DFT results

A neutral vacancy on the bismuth sublattice (VBi) in RhBi4 in C2/m (supercell of 30 atoms, under rhodium-rich conditions) was studied in vdW-DF-cx (remark: doubtful: it includes the strain energy of another functional's geometry), where its formation energy E_f equals 1.08 eV. A neutral calcium self-interstitial (Ca(i)) in CaLa2Pd2 in P4/mbm (vs. pure elements, 30 atoms/cell) was studied in GGA-PBEsol, where its formation energy E_f equals 2.51 eV. Neutral sodium on the tin site (NaSn) in Na10SrSn12 in I-43m (vs. pure elements, 46 atoms/cell) was studied in r2SCAN meta-GGA, where its formation energy E_f equals 1.06 eV. Neutral aluminum on the indium site (AlIn) in Sc3In2AlN6 in P-3m1 (vs. pure elements, 36 atoms/cell) was studied in rSCAN (remark: doubtful: it includes the strain energy of another functional's geometry), where its formation energy E_f equals -2.48 eV. Within PET-OMat-S (machine-learned potential), neutral interstitial hydrogen (H(i)) in cubic K2OsBr6 (vs. pure elements, 36 atoms/cell) (remark: doubtful: the cell's symmetry or starting geometry may have kept it from a lower structure) is found to have a formation energy E_f of 2.31 eV. Within r2SCAN meta-GGA, a neutral vacancy on the vanadium sublattice (v(V)) (next to 6 Cr, 2 Ru and 6 V) in V4Cr3Ru in Pmmm (vs. pure elements, 32 atoms/cell) is found to have a formation energy E_f of 4.25 eV. A neutral Zn vacancy in Zn2CdTe3 in Cmc21 (36-atom cell, from the pure elements) was studied in HSE06 hybrid DFT (remark: doubtful: it includes the strain energy of another functional's geometry), where its formation energy E_f equals 3.31 eV. Within PBEsol+D3(BJ), a neutral potassium self-interstitial (K(i)) in KHg2AlS4 in I222 (vs. pure elements, 32 atoms/cell) (remark: doubtful: it includes the strain energy of another functional's geometry) is found to have a formation energy E_f of -1.32 eV. Within r2SCAN meta-GGA, a neutral vacancy on the tellurium sublattice (VTe) in SrTeO4 in I41/a (vs. pure elements, 24 atoms/cell) (remark: doubtful: two programs disagree under PBEsol) is found to have a formation energy E_f of 12.34 eV. A neutral vacancy on the fluorine sublattice (VF) (site 5 of 6) in BaRh2F12 in P-1 (vs. pure elements, 30 atoms/cell) was studied in SevenNet-0+D3(BJ) (machine-learned potential), where its formation energy E_f equals 1.75 eV. A neutral vacancy on the gold sublattice (VAu) in Nb6RhAu in Pm-3 (vs. pure elements, 32 atoms/cell) was studied in r2SCAN+D3(BJ), where its formation energy E_f equals 3.90 eV. Within PET-MAD-S 1.6 (machine-learned potential), a neutral arsenic self-interstitial (As(i)) in As10Te3 in R-3m (supercell of 52 atoms, under arsenic-rich conditions) (remark: doubtful: it includes the strain energy of another functional's geometry) is found to have a formation energy E_f of 2.32 eV. Within GGA-PBEsol, a neutral vacancy on the tantalum sublattice (VTa) in HfTaAl4 in F-43m (vs. pure elements, 24 atoms/cell) is found to have a formation energy E_f of 2.56 eV. A neutral vacancy on the selenium sublattice (VSe) (site 1 of 4) in RbTi5Se8 in C2/m (vs. pure elements, 28 atoms/cell) was studied in r2SCAN meta-GGA, where its formation energy E_f equals 3.74 eV. Within r2SCAN meta-GGA, a neutral silicon self-interstitial (Si(i)) in MoSiC2 in R3m (vs. pure elements, 28 atoms/cell) is found to have a formation energy E_f of 0.81 eV. A neutral vacancy on the tellurium sublattice (VTe) (site 3 of 4) in MgCd6Se3Te4 in R3m (vs. pure elements, 42 atoms/cell) was studied in r2SCAN+D4, where its formation energy E_f equals 2.80 eV. Within HSE06 hybrid DFT, a neutral vacancy on the copper sublattice (VCu) (next to 6 Cu and 8 Zr) in Zr4RhCu3 in R-3m (vs. pure elements, 32 atoms/cell) (remark: doubtful: it includes the strain energy of another functional's geometry) is found to have a formation energy E_f of 1.32 eV. Within SevenNet-l3i5 (machine-learned potential), neutral molybdenum on the silicon site (MoSi) (site 3 of 3) in MoCo3Si5 in I-4m2 (vs. pure elements, 36 atoms/cell) is found to have a formation energy E_f of 0.93 eV. Neutral sulfur on the selenium site (SSe) (next to 1 Pt and 2 Sn) in a sheet of SnPtS2Se2 (vs. pure elements, 36 atoms/cell) was studied in GGA-PBEsol, where its formation energy E_f equals -0.21 eV. Neutral interstitial hydrogen (H(i)) in YSb4Te7 in P-3m1 (vs. pure elements, 36 atoms/cell) was studied in MACE-MPA-0 (machine-learned potential) (remark: doubtful: it includes the strain energy of another functional's geometry), where its formation energy E_f equals 0.36 eV. Within GGA-PBEsol, a neutral vacancy on the tungsten sublattice (VW) (next to 4 S and 2 Te) in a sheet of NbW2S5Te (vs. pure elements, 27 atoms/cell) is found to have a formation energy E_f of 4.50 eV. A neutral vacancy on the silver sublattice (VAg) in RuAgCuO4 in Imma (vs. pure elements, 28 atoms/cell) was studied in PET-OMat-S (machine-learned potential), where its formation energy E_f equals 0.46 eV. Within MACE-MPA-0 (machine-learned potential), a neutral vacancy on the yttrium sublattice (VY) (next to 5 Co and 2 Zn) in Y4Co3Zn in Pmm2 (vs. pure elements, 32 atoms/cell) (remark: doubtful: it relaxed to a cell whose proportions differ from the given one's by over 8%) is found to have a formation energy E_f of 2.76 eV. A neutral vacancy on the indium sublattice (VIn) in CeCu2In in Fm-3m (vs. pure elements, 32 atoms/cell) was studied in GGA-PBEsol, where its formation energy E_f equals 3.15 eV.